First-principles data

Q: What does r²SCAN+rVV10 give for Cu3Ga2Sb3 (P3)?
A: The crystallographic density Dx is 6.63 g/cc, the E_compound − E_competing phases is 31 meV atom⁻¹, the crystal binding energy relative to isolated atoms is 3.43 eV per atom and the density of states at the Fermi level is 0.20 per eV per atom.

Task: estimate the r²SCAN result for tetragonal MgB₅₀C₂ (P-42m, tetragonal).
Answer: crystallographic density Dx 2.51 g/cc and crystal binding energy relative to isolated atoms 6.21 eV per atom

Task: estimate the r²SCAN+rVV10 result for AuSiNS (C2/c).
Answer: crystallographic density Dx 6.68 g/cc, E_compound − E_competing phases 97 meV atom⁻¹ and crystal binding energy relative to isolated atoms 4.78 eV per atom

Q: What does r²SCAN give for triclinic ScHf₃N₅ (P-1, triclinic)?
A: The crystallographic density Dx is 9.39 g/cc and the E_compound − E_competing phases is 0 meV atom⁻¹.

Q: What does r²SCAN give for Cr6B (Cmcm)?
A: The crystallographic density Dx is 6.63 g/cc, the E_compound − E_competing phases is 9 meV atom⁻¹, the crystal binding energy relative to isolated atoms is 3.99 eV per atom and the density of states at the Fermi level is 0.24 per eV per atom.

Task: estimate the r²SCAN result for orthorhombic Li₅BiO (Cmcm, orthorhombic).
Answer: crystallographic density Dx 3.79 g/cc, E_compound − E_competing phases 49 meV atom⁻¹ and crystal binding energy relative to isolated atoms 3.02 eV per atom

Task: estimate the r²SCAN result for monoclinic Fe₂Nb₄O₁₃ (C2/m, monoclinic).
Answer: crystallographic density Dx 4.56 g/cc, E_compound − E_competing phases 40 meV atom⁻¹ and crystal binding energy relative to isolated atoms 6.32 eV per atom

Task: estimate the r²SCAN result for triclinic AgHf₂BO₆ (P-1, triclinic).
Answer: crystallographic density Dx 8.19 g/cc, E_compound − E_competing phases 51 meV atom⁻¹ and crystal binding energy relative to isolated atoms 6.79 eV per atom